Task: estimate the DFT (PBEsol) result for Mn4Fe2GeSi [P-4m2] (remark: doubtful).
Answer: net magnetic moment 0.51 μB per atom

Q: What does rev-vdW-DF2 give for 1T-HfTe2 [P-3m1]?
A: The density of states within about 0.2 eV of the Fermi level is 0.291 states/eV per atom, the mean Fermi velocity is 4.603 10⁵ m/s, the shear modulus (Hill average) is 21.96 GPa, the Young's modulus (Hill average) is 52.48 GPa, the elastic constant C11 is 76.59 GPa and the elastic constant C12 is 14.35 GPa.

Task: estimate the HSEsol result for monoclinic Ni3Au2CuSn2 [Pm, No. 6].
Answer: density of states within about 0.2 eV of the Fermi level 0.340 states/eV per atom

Q: What does HSE06 hybrid DFT give for orthorhombic ZrPd6Ga [Amm2, No. 38]?
A: The calculated band gap is 0.00 eV.

Q: What does SevenNet-0 (machine-learned potential) give for monoclinic Ca5P8 [C2/m, No. 12] (ε_biax = +2% in the (001) plane)?
A: The energy relative to the unstrained cell is 4.757 meV/atom and the mean in-plane stress, positive in tension is 1.628 GPa.

Task: estimate the DSH result for trigonal Hf2TiSiC4 [P3m1, No. 156] (P3m1 ordering, 20% unlike pairs).
Answer: calculated band gap 1.48 eV

Q: What does DFT (PBEsol) give for rhombohedral MgY2Ni9 [R3m, No. 160]?
A: The volume is 13.3 Å³ per atom.

Q: What does PET-OMat-S (machine-learned potential) give for La2Co17 [R-3m]?
A: The formation energy is -0.04 eV per atom.